First-principles data

Calculations on BaYZn3GaO7 (P63mc) with r2SCAN+U, scaled to measurement yield a r²SCAN+U emission energy Eem of Mn²⁺ of 2.25 eV.
Calculations on a (01-11)-oriented surface of anti-CdI2-type CTa2 with PBEsol yield a surface energy of 2.82 J m⁻².
With r2SCAN+rVV10, we obtain for a (11-20)-oriented surface of MgMnTe2 (R3m, No. 160) a surface energy of 0.49 J m⁻².
With r2SCAN, we obtain for a neutral iron-site vacancy (VFe) in Ba2F2Fe2OS2 (I4/mmm, No. 139) (iron-rich environment) an E_f of 0.40 eV.
With RPBE, we obtain for the (001) surface of V3Te2 (I4/mmm) an E_ads(H) from RPBE of 0.64 eV.
With r2SCAN, we obtain for Rh2MnGa (Fm-3m) a compression modulus of 200 GPa.
With r2SCAN, we obtain for LiRh3Sc2 (P4/mmm, No. 123) a volume per atom of 15.1 Å3/atom.
With r2SCAN, we obtain for a (010)-oriented surface of double perovskite MgO6Sr2U a surface energy of 1.09 J m⁻².
Calculations on the (111) surface of MnCo7 (Fm-3m) with r2SCAN yield an O adsorption energy (r2SCAN) of -0.602 eV.
Calculations on Ag16Ge7Hg8O32Pt (P1, No. 1) with r2SCAN yield a volume per atom of 14.7 Å3/atom.
With r2SCAN+rVV10, we obtain for B2CS (R3m) a total magnetic moment per atom of 0.00 μB/atom.
With r2SCAN, we obtain for Al2MgO4 (P21/c, No. 14) a crystallographic density Dx of 2.89 g cm⁻³, an energy relative to the most stable decomposition products of 129 meV per atom and a cohesive energy of 6.02 eV per atom. In the lab, Al2MgO4 (Fd-3m) shows a cohesive energy of 6.101 eV per atom. In the lab, Al2MgO4 (spinel, Fd-3m) shows a density of 3.578 g/cm³ (71.7 wt% Al2O3).
Calculations on BiGaO3 (Pcca) with G0W0@r2SCAN yield a calculated G₀W₀ quasiparticle band gap of 3.48 eV.
With PBEsol, we obtain for a (100)-oriented surface of Se7Sn5 (C2/m, No. 12) (remark: perhaps lowered by a distortion) a surface energy of 0.23 J m⁻².
Calculations on FNZr (Pmmn, No. 59) with optB86b-vdW yield a total magnetic moment per atom of 0.00 μB/atom.
With r2SCAN+rVV10, we obtain for a (01-15)-oriented surface of HfTe (R-3m, No. 166) a surface energy of 0.07 J m⁻².